compound & space group & functional & result \\
\hline
dipotassium rhodizonate (KC$_{3}$O$_{3}$) & - & r²SCAN & electron density of states mass 6.1 m_e; effective density of conduction states at 300 K 3.8e+20 per cm³; distance to the next conduction band 0.00 eV; hole mass 5.9 m_e; hole density of states mass 7.7 m_e; effective density of valence states at 300 K 5.4e+20 per cm³ \\
tetragonal CoZn$_{4}$ & I4/m, #87 & r²SCAN & nearest neighbours (Co–Zn) 2.57 Å \\
trigonal BiInIrO$_{6}$ & P$\bar{3}$1c, #163 & r²SCAN & largest spin moment within a sphere 1.01 μB \\
orthorhombic CsLa$_{2}$AgSe$_{4}$ & Cmcm, #63 & r²SCAN+rVV10 & formation energy -1.83 eV per atom \\
Tl3Ca2US6 & C2/m, No. 12 & r²SCAN+rVV10 & electrons per atom (filled shells, Tl 6s) 1.9; band centre from the valence band top (filled shells, Tl 6s) -4.03 eV; electrons per atom (filled shells, Tl 6p) 0.9; electrons per atom (filled shells, U 6d) 2.7; electrons per atom (filled shells, U 5f) 2.8; band centre from the valence band top (filled shells, U 5f) -0.81 eV \\
CsAgPaSe4 & P21/m & r²SCAN+rVV10 & states at the Fermi level 0.12 per eV per atom \\
monoclinic CaHg$_{3}$Cl$_{8}$ & Cm, #8 & r²SCAN+rVV10 & formation energy -1.25 eV per atom \\
orthorhombic Sc$_{3}$Si$_{5}$ & Fdd2, #43 & r²SCAN & mean interband ε2 from 800 to 2500 nm 35 \\
orthorhombic FeCoAlB$_{2}$ & Amm2, #38 & r²SCAN & mean Bader charge (Fe) -0.16 e; mean Bader charge (Co) -0.35 e; mean Bader charge (Al) 1.92 e; mean Bader charge (B) -0.71 e \\
monoclinic Ca$_{2}$ScZrO$_{6}$ & P2$_{1}$/c, #14 & r²SCAN & volume 12.8 Å³ per atom \\
monoclinic SrCaSn$_{2}$Te$_{4}$ & P2/m, #10 & r²SCAN+rVV10 shifted to the HSE06 gap & refractive index at 589 nm (perpendicular to the ab plane) 3.87; refractive index at 589 nm (along b) 4.36; refractive index at 589 nm (along a) 4.38 \\
Y4AgAl12 & Im-3m & r²SCAN & plasma frequency 3.49 eV; rms Fermi velocity 5.47 ×10⁵ m/s; resistivity times mean free path 23.6 ×10⁻¹⁶ Ω m² \\